LuPd3S4 (space group Pm-3n, no. 223) by PBE => density 6.96 g/cm³, energy above competing phases 38 meV/atom, cohesive energy 4.28 eV/atom, states at Fermi level 0.45 per eV per atom
Pt2PdSi (space group Imma) by r2SCAN => density 14.76 g/cm³, cohesive energy 5.58 eV/atom, states at Fermi level 0.17 per eV per atom
Rb3Se4Ta (space group R3c, no. 161) by PBE => density 4.15 g/cm³, energy above competing phases -197 meV/atom, cohesive energy 3.75 eV/atom
Mn2NaO3 (space group Immm, no. 71) by r2SCAN => density 4.76 g/cm³, energy above competing phases 50 meV/atom, cohesive energy 4.64 eV/atom, states at Fermi level 0.12 per eV per atom
CdClHO (space group P63mc, no. 186) by r2SCAN+rVV10 => density 4.65 g/cm³, energy above competing phases -36 meV/atom, cohesive energy 3.29 eV/atom
Gd2O3 (space group Pnma, no. 62) by PBE => density 7.95 g/cm³, energy above competing phases 105 meV/atom, cohesive energy 6.70 eV/atom; vs measured: Gd2O3 (phase not stated): density = 7.407 g/cm³ (powder, 288 K, printed as relative density)
AsF5Li2 (space group P42, no. 77) by PBE => density 1.89 g/cm³, energy above competing phases 76 meV/atom, cohesive energy 3.97 eV/atom
Cl4Li2Ni (space group Cmmm, no. 65) by r2SCAN+U => density 2.72 g/cm³, energy above competing phases 0 meV/atom
Heusler Ga2LiRh by PBE => density 7.38 g/cm³, energy above competing phases -42 meV/atom, cohesive energy 3.69 eV/atom, states at Fermi level 0.41 per eV per atom
AgNiCl3 (space group R3c) by r2SCAN+U => density 4.52 g/cm³, energy above competing phases 64 meV/atom
NSbTh (space group P4/nmm, no. 129) by r2SCAN => density 8.61 g/cm³, cohesive energy 5.90 eV/atom, states at Fermi level 0.184 per eV per atom
CuF5K2 (space group Pnma, no. 62) by r2SCAN => density 3.44 g/cm³, energy above competing phases -39 meV/atom, cohesive energy 3.71 eV/atom
BeF5Li3 (space group P-31m, no. 162) by r2SCAN => density 2.24 g/cm³, energy above competing phases 59 meV/atom, cohesive energy 4.67 eV/atom
O3SrZr (space group R-3c, no. 167) by r2SCAN => density 5.40 g/cm³, energy above competing phases 7 meV/atom, cohesive energy 6.79 eV/atom; vs measured: O3SrZr (Pnma): density = 5.48 g/cm³
Eu2SiN3 (space group Cmce) by r2SCAN+rVV10 => density 7.51 g/cm³, energy above competing phases -148 meV/atom, cohesive energy 5.51 eV/atom, states at Fermi level 0.92 per eV per atom
ordered Hg0.25Zn0.75S (space group I-42m, no. 121) by r2SCAN => density 5.19 g/cm³, energy above competing phases 18 meV/atom, cohesive energy 2.85 eV/atom
F4KY (space group P4/mmm, no. 123) by r2SCAN+rVV10 => density 3.78 g/cm³, energy above competing phases 33 meV/atom, cohesive energy 5.51 eV/atom; vs measured: F4KY (phase not stated): density = 3.6 g/cm³
F6MnPdTl2 (space group P4/mmm, no. 123) by r2SCAN+U => density 7.29 g/cm³, energy above competing phases 19 meV/atom
AsMnNb (space group Pnma, no. 62) by r2SCAN => density 8.20 g/cm³, energy above competing phases 2 meV/atom, cohesive energy 4.70 eV/atom, states at Fermi level 0.45 per eV per atom
Mg4Ni3O8 (space group I4/mmm, no. 139) by r2SCAN+U => density 4.62 g/cm³, energy above competing phases -16 meV/atom
BrCuO2Pb2 (space group C2/m, no. 12) by r2SCAN+rVV10 => density 7.58 g/cm³, energy above competing phases 51 meV/atom, cohesive energy 3.95 eV/atom
Bi2CuLa (space group P4/nmm, no. 129) by r2SCAN => density 9.58 g/cm³, energy above competing phases 22 meV/atom, cohesive energy 3.73 eV/atom, states at Fermi level 0.34 per eV per atom
Mg2MnAs2 (space group Ibam) by PBE => density 4.34 g/cm³, energy above competing phases 22 meV/atom, cohesive energy 3.04 eV/atom, states at Fermi level 0.01 per eV per atom
gamma-HZr by r2SCAN => density 5.84 g/cm³, energy above competing phases -11 meV/atom, cohesive energy 4.50 eV/atom, states at Fermi level 0.43 per eV per atom
I2Pb6Te5 (space group C2/m, no. 12) by r2SCAN+rVV10 => density 7.45 g/cm³, energy above competing phases 15 meV/atom, cohesive energy 3.15 eV/atom
CuLi2N (space group P63/mmc, no. 194) by r2SCAN+rVV10 => density 3.59 g/cm³, cohesive energy 3.38 eV/atom, states at Fermi level 0.053 per eV per atom
CoH2O2 (space group C2/m, no. 12) by r2SCAN+U+rVV10 => density 3.91 g/cm³, energy above competing phases -14 meV/atom; vs measured: CoH2O2 (β, C6 type, P-3m1): density = 3.81 g/cm³
U2V (space group P6/mmm, no. 191) by r2SCAN => density 17.11 g/cm³, cohesive energy 5.29 eV/atom, states at Fermi level 1.102 per eV per atom
LiCo2Mn3O8 (space group Cm) by r2SCAN => density 5.09 g/cm³, energy above competing phases 42 meV/atom, cohesive energy 4.95 eV/atom
RuTeTi (space group F-43m, no. 216) by r2SCAN => density 8.08 g/cm³, energy above competing phases 41 meV/atom, cohesive energy 5.10 eV/atom
Br5Re3Se2 (space group R3, no. 146) by r2SCAN+rVV10 => density 6.23 g/cm³, energy above competing phases 48 meV/atom, cohesive energy 4.15 eV/atom
TaPtB (space group Cmcm) by r2SCAN => density 17.02 g/cm³, energy above competing phases 2 meV/atom, cohesive energy 7.39 eV/atom, states at Fermi level 0.29 per eV per atom